## clean Si(100)-p(2×2) with buckled dimers, band of the antisymmetric C-H stretch of CH3 bonded to N (the higher in wavenumber of 2 such; 2 modes per cell) at the reacting site after the step SiMe3(NMe2) → SiMe3* + NMe2*, 1.2 nm² cell
DFT-PBEsol results
remark: the product may have lower forms
harmonic wavenumber (intensity-weighted mean): 2991 cm-1

## GaN(10-10) clean surface, reaction B(C2H5)3(g) → B(C2H5)2* + C2H5* (dissociative adsorption; B(C2H5)2 goes to the N atom and C2H5 to the Ga atom) at two top atoms that surface each other across a trough (bare Ga and bare N), 1.32 nm² cell
r2SCAN+rVV10 results
zero-point correction to the activation barrier (from the adsorbed state): -0.04 eV
zero-point correction to the transition-state energy (relative to the separated reactants): -0.06 eV
zero-point correction to the adsorption energy before reaction: -0.03 eV
zero-point correction to the reaction energy (from the separated reactants to the product): -0.03 eV

## porous methylated silica glass (SiCOH) containing two CH3 groups per three Si (modeled by Si27C18O45H54), reaction Si-CH3 + H2 → Si-H + CH4 of one molecule with one Si-CH3 bond, lowest found in a search over such bonds
rev-vdW-DF2 on r2SCAN+rVV10 geometries results
remark: the same calculation in r2SCAN+rVV10 missed its lab check on reaction energies; the glass is a bond-switching model
reaction energy (from the free gas and the empty glass, with the by-product removed to the gas, negative if favourable): -0.11 eV

## NiAl(110) slab with one As atom substituted at the Ni site 2.1 Å below its Al/Ni-terminated surface
r2SCAN+rVV10 on rescaled rev-vdW-DF2 geometries results
remark: the same calculation in rev-vdW-DF2 missed its lab check on pure metals; metastable, as a structure with a displaced host atom lies lower
substitution energy (As taken from gaseous AsH3 minus 3/2 H2, Ni returned to ferromagnetic solid Ni): 1.54 eV
segregation energy (from the like site 4.2 Å deep, negative if this site is favored): -0.71 eV

## Zn12Sc (I4/mmm)
optB88-vdW//rev-vdW-DF2 results
remark: not checked against measurements
harmonic enthalpy of formation at 298 K: -0.127 eV/atom

## 3C-SiC (F-43m), Ge substituting for Si (Ge(Si)), neutral
HSE06 (partly with r2SCAN force constants) + T-matrix and Boltzmann transport results
remark: the same calculation in r2SCAN missed its lab check; may not be converged in the phonon mesh
threshold defect concentration (lowering the lattice thermal conductivity at 300 K by 10%): 4.8e+18 cm⁻³
threshold defect concentration (lowering the lattice thermal conductivity at 300 K by 50%): 1e+20 cm⁻³

## a-Si3N4 with 4.3 NH2/nm² and 4.3 NH/nm², reaction N-H* + MoO2Br2 → N-MoO2Br* + HBr at a full inhibitor layer of acetic acid (bound by AcOH + NH2* → C2H3O2* + NH3; 4.3 per nm²), 1.16 nm² cell, gas at 10 Pa
transition-state theory on r2SCAN+rVV10 results
remark: not checked against measurements; its edge-sharing tetrahedra may be unusually reactive; one patch of a glass that a learned potential made; the slab has a lower form; with estimated vibrations
log10 of the net rate per site in s⁻¹, ignoring competing reactions (250 °C): -5.2
log10 of the net rate per site in s⁻¹, ignoring competing reactions (400 °C): -4.2
log10 of the net rate per site in s⁻¹, ignoring competing reactions (550 °C): -3.5

## baddeleyite-type HfO2, Na substituting for Hf (Na(Hf)), net spin 1 μB at charge 0 and 0 μB at charge -1, in a metastable form at charge 0
DD-r2SCAN results
mass-weighted displacement ΔQ between the charge states (0/-1): 3.33 amu^½ Å
largest displacement of an atom between the charge states (0/-1): 0.17 Å

## amorphous InGaZnO4 of low density (4.75 g/cm³), O atom (bonded to 1 In, 2 Ga and 1 Zn; to 1 In and 2 Ga without the defect; 3.03 Å from the defect) at an O vacancy (charge +2; the missing O was bonded to 1 In and 2 Ga; nearest metals In at 2.5 Å, Ga at 2.6 Å, Ga at 2.8 Å, Zn at 3.3 Å and Zn at 3.3 Å)
DFT-r2SCAN results
remark: not checked against measurements; a learned potential made the glass; without the cell's charged background, about 0.2 eV higher per unit of positive charge; with the core hole its sign may differ
initial-state O 1s binding-energy shift (relative to its element's mean in the defect-free film): 0.92 eV
initial-state O 1s binding-energy shift (relative to the same atom without the defect): 0.40 eV

## In-Ga-O in the amorphous phase (In:Ga at. ratio 1:5), O atom (bonded to 1 In and 2 Ga; 3.04 Å from the defect) at an O vacancy (charge +2; the missing O was bonded to 3 Ga; nearest metals Ga at 2.1 Å, Ga at 2.6 Å, Ga at 2.7 Å, Ga at 3.1 Å and Ga at 3.4 Å)
HSE06 on r2SCAN geometries results
remark: such values missed their lab check; a learned potential made the glass; includes a lasting rearrangement of the glass
quadrupole coupling C_Q of ¹⁷O: 4.48 MHz

## Si–O scission in SiO2 by F⁻(aq) with NH4⁺(aq) (cluster model: Si(OH)3-OSi(OH)3), 3 further explicit waters, etchant at 1 mol/L, its parts already together, associative path
ωB97M-V/SMD//B3LYP-D4 results
remark: this method missed its lab check
Gibbs energy barrier at 25 °C (largest rise from the reactants or any minimum reached first): 46.9 kJ/mol
log10 of the Eyring rate per bond in s⁻¹ (25 °C, 1 mol/L of preassociated etchant): 4.6

## bare Ru(0001), Al atom (in CH3Al; bonded to C, and to 3 Ru of the surface) of reacted AlHMe2 (split into CH4Al (on Ru) and CH3 (on Ru)), coverage 0.99 per nm²
PBEsol ΔSCF on r2SCAN+rVV10 geometries results
remark: its lab check passed, but had no case like this; its calibration, in a metal, may not carry over; other products may be lower
core-level Al 2p3/2 binding energy (from the Fermi level, calibrated to one measured line): 72.28 eV

## decomposition of surface-bound MoOBr3 to surface-bound MoBr3 and oxygen adatom on Mo(111)
RPBE//rev-vdW-DF2 results
remark: this method puts whole depositions too far uphill
reaction energy (each species adsorbed separately): -1.37 eV

## the reaction CH3CO* + O* → CH2CO* + OH* on W(110)
RPBE//rev-vdW-DF2 results
activation barrier from the separately adsorbed reactants: 1.60 eV

## a parallel bilayer of MoSe2 with its upper layer shifted 5/12 of the cell's long diagonal from AbA AbA stacking, under a vertical pressure of 1 GPa, sites lettered from the bottom, anions in capitals, AbA BcB is at 1/3
r2SCAN+rVV10 results
remark: not checked against measurements
energy (enthalpy) relative to AbA BcB stacking: 12.10 meV per unit cell
interlayer spacing between the facing atomic planes: 3.186 Å
electrostatic potential step (vacuum above minus below): -40.4 mV

## α-quartz SiO2 (P3221), Mg on Si's site, net spin 1 μB at charge -1 and 0 μB at charge -2
DD-r2SCAN results
remark: such values missed their lab check
relaxation energy (charge -1, from the geometry of charge -2): 1.53 eV
Huang Rhys factor (charge -1, from the geometry of charge -2): 33
effective phonon energy (charge -1, along the -1/-2 configuration coordinate): 39 meV
relaxation energy (charge -2, from the geometry of charge -1): 1.70 eV
Huang Rhys factor (charge -2, from the geometry of charge -1): 31
effective phonon energy (charge -2, along the -1/-2 configuration coordinate): 48 meV